{"formula": "BaLaAuTe3", "sg": "Cmcm, #63", "case": "neutral antisite Te on the Au sublattice, 36-atom cell, from the pure elements", "xc": "HSE06", "remark": "doubtful: it includes the strain energy of another functional's geometry", "energy of formation [eV]": 1.88}
{"formula": "orthorhombic NbPRh", "sg": "Pnma, no. 62", "case": "neutral oxygen in an interstitial position (Oᵢ), vs. pure elements, 24 atoms/cell", "xc": "PBEsol", "energy of formation [eV]": -0.19}
{"formula": "MnAlTe4", "sg": "P2/m", "case": "sheet, 1 layer", "xc": "r²SCAN+rVV10", "cleavage energy [J/m²]": 0.38}
{"formula": "rhombohedral Al₂As₃Ga₅P₄", "sg": "R3m, no. 160", "xc": "LDA", "theoretical widest DOS gap near the Fermi level E_F [eV]": 1.031, "theoretical energy separation between the highest filled and lowest empty states [eV]": 1.031}
{"formula": "trigonal Pt₃Se₅Te₃Zr", "sg": "P3m1, no. 156", "case": "neutral selenium vacancy (VSe) (site 1 of 5), supercell of 36 atoms", "xc": "optB88-vdW", "average DOS within approximately ±0.4 eV of the Fermi level [states/eV per atom]": 0.352}
{"formula": "tetragonal Cu₄S₄Zr", "sg": "I-42m, no. 121", "case": "(001) facet, film 10.7 angstroms in thickness", "xc": "MS0", "CBM depth below vacuum [eV]": 4.50}
{"formula": "rhombohedral GeSi₁₃", "sg": "R3, no. 146", "case": "neutral copper in an interstitial position (Cuᵢ), supercell of 28 atoms", "xc": "HSE06", "theoretical widest DOS gap near the Fermi level E_F [eV]": 0.894, "theoretical energy separation between the highest filled and lowest empty states [eV]": 0.000}
{"formula": "tetragonal Hf₂InNTi", "sg": "P4/mmm, no. 123", "case": "neutral hafnium antisite on the titanium site (HfTi), vs. pure elements, 30 atoms/cell", "xc": "PET-MAD-S 1.6 (machine-learned potential)", "energy of formation [eV]": 0.38}
{"formula": "tetragonal AgGaS₄Zn₂", "sg": "I-42m, no. 121", "case": "(100) facet, film 5.5 angstroms in thickness", "xc": "HISS", "ionisation energy [eV]": 7.10}
{"formula": "tetragonal ClNU", "sg": "P4/nmm, no. 129", "xc": "optB86b-vdW+U", "remark": "doubtful", "average DOS within approximately ±0.4 eV of the Fermi level [states/eV per atom]": 0.026, "spin polarization ratio near the Fermi energy [%]": 97.21}
{"formula": "rhombohedral Al₃CuIr₂Ru₂", "sg": "R-3m, no. 166", "case": "(10-10) facet, film 4.9 angstroms in thickness", "xc": "PBEsol", "mean nearest-neighbor separation [Å]": 2.498, "film thickness (nucleus to nucleus) [Å]": 3.573, "shortest interatomic contact [Å]": 2.442}
{"formula": "monoclinic Cd₃MgTe₄", "sg": "Cm, no. 8", "case": "(010) facet, film 4.6 angstroms in thickness", "xc": "PBEsol", "ionisation energy [eV]": 5.69}
{"formula": "hexagonal AuPSr", "sg": "P-6m2, no. 187", "case": "(11-20) facet, film 8.6 angstroms in thickness", "xc": "r²SCAN+SOC", "CBM depth below vacuum [eV]": 3.09}
{"formula": "tetragonal Hf₂Si", "sg": "I4/mcm, no. 140", "case": "silicon-site rhodium (RhSi), 1 of 8 replaced", "xc": "MVS", "average DOS within approximately ±0.4 eV of the Fermi level [states/eV per atom]": 0.540}
{"formula": "orthorhombic Cd₅SeTe₄", "sg": "Imm2, no. 44", "case": "(010) facet, film 11.3 angstroms in thickness", "xc": "PBEsol", "surface energy per unit area [J/m²]": 0.29}
{"formula": "tetragonal Br₂Cl₄Cs₂Te", "sg": "I4/mmm, no. 139", "case": "neutral bromine vacancy (VBr), supercell of 36 atoms", "xc": "TASK", "total spin moment m_s of the cell [Bohr magnetons]": 0.990, "maximum local spin moment [Bohr magnetons]": 0.400}
{"formula": "C₄TaV₅", "case": "(100)-oriented slab, thickness ≈ 12 Å, indices referred to the ordered cell, W substituted for the outermost V", "xc": "MS0", "electron work function [eV]": 4.36}
{"formula": "SrSn2Ge2", "sg": "P-3m1", "xc": "PBEsol", "incompressibility [GPa]": 43}
{"formula": "trigonal AuBi₂Ni", "sg": "P-3m1, no. 164", "case": "(10-10) facet, film 7.5 angstroms in thickness", "xc": "HSEsol+SOC", "average DOS within approximately ±0.2 eV of the Fermi level [states/eV per atom]": 0.381}
{"formula": "orthorhombic MoNbSi", "sg": "Pnma, no. 62", "xc": "r2SCAN", "unit cell dimension a [Å]": 6.802, "cell parameter along the b axis [Å]": 3.386, "c lattice constant [Å]": 8.065}
{"formula": "monoclinic Nb₂Se₄V", "sg": "C2/m, no. 12", "case": "(010) facet, film 8.6 angstroms in thickness", "xc": "r2SCAN", "remark": "not the ground state", "electron work function [eV]": 4.53}
{"formula": "tetragonal Mg₆O₈VZn", "sg": "P4/mmm, no. 123", "case": "neutral oxygen vacancy (Vac_O) (next to 5 Mg and 1 Zn), supercell of 32 atoms", "xc": "PBEsol", "average DOS within approximately ±0.4 eV of the Fermi level [states/eV per atom]": 0.073, "spin polarization ratio near the Fermi energy [%]": 84.56, "total spin moment m_s of the cell [Bohr magnetons]": 5.979, "maximum local spin moment [Bohr magnetons]": 2.261}
{"formula": "rhombohedral Cd₃HgS₂Te₂", "sg": "R3m, no. 160", "xc": "r2SCAN", "unit cell dimension a [Å]": 4.399, "c lattice constant [Å]": 43.23}
{"formula": "monoclinic HgSSe₂Zn₂", "sg": "Cm, no. 8", "case": "(010) facet, film 4.0 angstroms in thickness", "xc": "HSE06", "surface energy per unit area [J/m²]": 0.22}
{"formula": "HfZr3NbN5", "sg": "Imm2", "case": "(010) surface, 9.0 Å film", "xc": "r2SCAN", "average DOS within approximately ±0.2 eV of the Fermi level [states/eV per atom]": 0.306}
{"formula": "monoclinic Hf₂N₃Sr", "sg": "C2/m, no. 12", "case": "nitrogen-site fluorine (FN) (4-fold site), 1 of 15 replaced", "xc": "r2SCAN", "unit cell dimension a [Å]": 5.673, "cell parameter along the b axis [Å]": 11.22, "c lattice constant [Å]": 3.575, "mean distance between the dopant and its 4 nearest neighbours [Å]": 2.399, "relative change in mean atomic volume [%]": 0.709}
{"formula": "hexagonal AsCs₃", "sg": "P6₃cm, no. 185", "case": "neutral arsenic vacancy (VAs), supercell of 24 atoms", "xc": "PBEsol", "average DOS within approximately ±0.4 eV of the Fermi level [states/eV per atom]": 0.410}
{"formula": "monoclinic PSb₅Y₆", "sg": "C2/m, no. 12", "xc": "PBEsol", "formation energy [eV per atom]": -1.25}
{"formula": "antiperovskite InNSc₃", "case": "indium-site lutetium (LuIn), x_Lu = 14.3%", "xc": "r2SCAN", "unit cell dimension a [Å]": 4.495, "mean distance between the dopant and its 12 nearest neighbours [Å]": 3.197, "relative change in mean atomic volume [%]": 2.148}
{"formula": "triclinic Nb₅Ta₈", "sg": "P-1, no. 2", "case": "(100) facet, film 15.7 angstroms in thickness", "xc": "HSE06", "theoretical band gap E_g [eV]": 0.00}
{"formula": "triclinic As₅Ga₂In₄P", "sg": "P1, no. 1", "case": "indium-site titanium (TiIn) (site 1 of 4), 1 of 12 replaced", "xc": "PBEsol", "remark": "doubtful: the moment doesn't fit the electron count, so bands are partly filled on this k-mesh", "total spin moment m_s of the cell [Bohr magnetons]": 0.889, "maximum local spin moment [Bohr magnetons]": 0.652}
{"formula": "Sn6SiO8", "sg": "I-4m2", "case": "Re substituting for Sn, 1 in 12", "xc": "TASK", "theoretical energy separation between the highest filled and lowest empty states [eV]": 0.542}